DFT results

According to DD-PBE0, a-InGaZnO (In:Ga:Zn = 4:2:3) with one O atom replaced by N (at an O site originally bonded to Ga at 1.85 Å, Zn at 1.87 Å, In at 2.14 Å, Fermi level at the conduction band minimum, against ½N2 and ½O2) (remark: a learned potential made the glass; not checked against measurements, and a related check on crystals missed; one site in one model) has an energy required to form the defect in charge state +1 of 5.82 eV and an energy required to form the defect in charge state -1 of 3.68 eV.
At the rev-vdW-DF2 level, an extra S atom at an interstitial site inside free-standing Janus monolayer WSSe in the 2H phase shows a lowest-energy charge state for a mid-gap Fermi level of 0.00 e.
According to transition-state theory on r²SCAN+rVV10 (no better than guessing on published processes), the initial uptake of (cyclopentadienyl)tris(dimethylamido)hafnium after the inhibitor acetylacetone (enol) (100 Pa; a layer with a one-molecule gap in each cell wherever it stays) on bare copper(111) versus amorphous SiO2, OH coverage 4.1 nm⁻² (precursor at 10 Pa) (remark: this method missed its lab check on sticking probabilities; first steps on ideal surfaces, not a film's selectivity; one patch of a glass that a learned potential made; the limits are for a further step that takes 1 s or no time; the slab has a lower form; this approach missed its lab check on selectivity; uptake on Cu(111) is rough) has a log10 uptake-rate ratio, Cu(111) over SiO2, at 150 °C (lower bound) of -19.5, a log10 uptake-rate ratio, Cu(111) over SiO2, at 250 °C (lower bound) of -19.8, a log10 uptake-rate ratio, Cu(111) over SiO2, at 350 °C (lower bound) of -20.0, a log10(uptake rate on Cu(111) / uptake rate on SiO2) at 150 °C, upper limit of -7.6, a log10(uptake rate on Cu(111) / uptake rate on SiO2) at 250 °C, upper limit of -7.9 and a log10(uptake rate on Cu(111) / uptake rate on SiO2) at 350 °C, upper limit of -8.1.
At the HSE06 hybrid DFT level, Ni2ZrSn in Fm-3m (r2SCAN structure) shows a ρ₀λ product (constant mean free path approximation) of 15.7 ×10⁻¹⁶ Ω m².
According to r²SCAN+rVV10, SiCl4 adsorbed on the fluorinated α-Al2O3(0001) surface with a bridging F density of 15.3 nm⁻² (coverage 0.73 per nm², intact) has a deformation energy of the surface of 0.00 eV, an adsorbate preparation energy of 0.00 eV, an adsorbate-surface interaction energy E_int at the adsorbed geometry of -0.33 eV, a nonlocal dispersion contribution to the adsorption energy of -0.26 eV, a zero-point energy change upon adsorption (ΔZPE) of 0.01 eV and an ω_max of the adsorbate (harmonic) of 614 cm⁻¹.
At the r²SCAN+rVV10 level, a Cl atom (bonded to 2 Zr of the surface) of reacted SiHCl3 (split into Cl2HSi (on O and Zr) and Cl (on Zr)) on bare (-111) surface of monoclinic ZrO2 (coverage 0.75 per nm²) (remark: other products may be lower) shows a distance from Cl to the nearest surface Zr atom of 2.64 Å, a d_max(Cl–Zr_surf) of 2.95 Å and a z coordinate relative to the highest non-hydrogen atom of the slab without adsorbate of 0.9 Å.
According to a collision-limit estimate on ωB97M(2)//PBE0-D3(BJ), the gas-phase reaction ZrF(NMe2)3 → Zr(NMe2)3 + F (remark: not checked against measurements) has an upper-limit estimate of log10(k∞ / s⁻¹) at T = 200 °C of -55.7, an upper-limit estimate of log10(k∞ / s⁻¹) at T = 300 °C of -43.0 and an upper-limit estimate of log10(k∞ / s⁻¹) at T = 400 °C of -34.1.
According to ωB97M-V//ωB97X-D3(BJ), the gas-phase dissociation HfCpMe⁺ → HfCp⁺ + CH3 (remark: not checked against measurements; a ground state's spin is unsure; spin-contaminated) has a ΔE of dissociation at 0 K of 3.02 eV.
According to r2SCAN meta-GGA, Ge-site Sb (Sb_Ge) in argutite (germanium oxide) (charge +1) has a Sb displacement from the ideal lattice site of 0.00 Å.
At the transition-state theory on ωB97M-V//r²SCAN+rVV10 with a CCSD(T) cluster correction level, the etch step (*O)2(*SiH)SiF + HF(g) + H2O(g) → (*O)2SiF2 + *SiH2 + H2O(g) (HF breaking the Si-Si dimer bond, with H2O as the proton's relay; O inserted in two of its back bonds) on H-terminated Si(100)-(2×1), one H per dimer atom (1.18 nm² cell) (remark: r2SCAN+rVV10 missed its lab check on barriers) shows a log10 k_ads→TS (s⁻¹) at 25 °C, adsorbed state as reactant of -13.9, a log10 k_ads→TS (s⁻¹) at 250 °C, adsorbed state as reactant of -3.4 and a log10 k_ads→TS (s⁻¹) at 600 °C, adsorbed state as reactant of 2.0.
According to HSE06 on r²SCAN+rVV10 geometries, a polar o-phase (Pca21) HfO2 (011) film with 8 layers of metal ions and vacuum on both sides (polar axis c, at -1.5% biaxial strain, with 1 × (OH⁻ added on the positive face and H⁺ added on the negative face) per 36 Å² cell) (remark: this method missed its lab check; sensitive to the arrangement of H; the k-mesh can miss a band edge) has an IE from the bulk valence band edge (P⁺ face) of 8.15 eV and a depth of the bulk valence band maximum below the vacuum level of the negative polar face of 7.04 eV.
According to r2SCAN meta-GGA, fcc Ir(111) with one adsorbed F atom per cell (102 Å² surface cell) has a mean Ir-F bond length at the interface with the substrate, added-atom bonds only of 1.94 Å.